Within r2SCAN meta-GGA, SiO2 [P41212] (α-cristobalite structure, in tension along [001], other stresses relaxed) (remark: past the first instability in r2SCAN) is found to have an elastic strain energy per atom under a tensile strain of 30% of 271.0 meV per atom, an elastic strain energy per atom under a tensile strain of 32.5% of 334.0 meV per atom, an elastic strain energy per atom under a tensile strain of 35% of 404.9 meV per atom, an elastic strain energy per atom under a tensile strain of 37.5% of 482.8 meV per atom, an elastic strain energy per atom under a tensile strain of 40% of 568.5 meV per atom and an elastic strain energy per atom under a tensile strain of 42.5% of 661.7 meV per atom.

Within r2SCAN+rVV10//rev-vdW-DF2, the reaction Ni(EtCp)2* + H* → Ni(EtCp)* + EtCpH* on Ni(111) (EtCpH: 1-ethylcyclopentadiene) (remark: this method puts whole depositions too far uphill) is found to have a reaction energy at infinite separation of the adsorbed species of -1.09 eV.

RhCl(PF3)2 adsorbed on Rh(111) precovered with 23.5 B per nm² (1.57 nm² cell) was studied in rev-vdW-DF2 (remark: this method missed its lab check on clean surfaces; the surface itself rearranges; a bond is so stretched that an adsorbate may be little more than its pieces; the layer rearranges into a higher form than its reference, and a lower one may exist; it may split as it lands; the layer has a lower arrangement that the search missed; the search may have missed a lower arrangement of the layer), where its adsorbate binding energy (negative = attractive) equals -4.15 eV.

An O atom (neighbours In at 2.12 Å (which has 5 O), In at 2.13 Å (3 O), Zn at 2.19 Å (5 O), In at 2.23 Å (6 O); 2.92 Å from the defect) at an O vacancy with one H 2.7 Å away (charge 0; as H on metal; the missing O was bonded to 3 In; the metals nearest to the vacant site are In at 1.7 Å, Zn at 2.4 Å, In at 2.5 Å, Zn at 2.5 Å and Zn at 3.2 Å) in amorphous In-Zn-O with In:Zn = 2:1 was studied in HSE06 on r2SCAN geometries (remark: a learned potential made the glass; the structure isn't a minimum in HSE06; it may ionize in a larger cell; this form is never the stable one in HSE06), where its l = 0 component of the spin population in the atom's PAW augmentation sphere equals 0.003 electrons and its p-orbital spin population in the atom's PAW sphere equals 0.034 electrons.

Within RPBE//rev-vdW-DF2, the reaction Ru(CH3)Cp(CO)2* → Ru(cyclo[CCHCHCHCH])(CH3)(CO)2* + H* on Ru(0001) precovered with 10.1 O per nm² (1.59 nm² cell) (remark: any barrier to entering the layer is left out) is found to have a transition-state energy relative to the gas-phase reactant of 1.74 eV.

Within ωB97M-V//ωB97X-D3(BJ), the gas-phase protolysis TaH3Cp2 + HI → TaH2Cp2I + H2 (remark: this method missed its lab check on activation energies) is found to have a ΔH‡(298 K) relative to separated reactants on the singlet surface of 45.6 kJ mol⁻¹.

interstitial H in amorphous In-Ga-Zn-O with an In:Ga:Zn atomic ratio of 2:2:1 (mean over samples) was studied in r2SCAN + transition-state theory (remark: a learned potential made the glass; the activation energy is too high, to judge by measurements), where its trap-limited defect diffusivity at 100 °C as log10(D in cm²/s), EF at the CBM, trapping in charge state -1 equals -17.0, its trap-limited defect diffusivity at 200 °C as log10(D in cm²/s), EF at the CBM, trapping in charge state -1 equals -13.8, its trap-limited defect diffusivity at 300 °C as log10(D in cm²/s), EF at the CBM, trapping in charge state -1 equals -11.7 and its trap-limited defect diffusivity at 400 °C as log10(D in cm²/s), EF at the CBM, trapping in charge state -1 equals -10.2.

The ligand transfer F* + HI → I* + HF, which hands I to a top Al atom (originally bonded to 2 O and 2 F) on F-covered amorphous Al2O3 (7.2 F atoms/nm²) (1.11 nm² cell) was studied in r2SCAN+rVV10 (remark: one patch of a glass that a learned potential made; the surface is metastable, as it has a lower form), where its new iodine–aluminum bond length in the product equals 2.46 Å.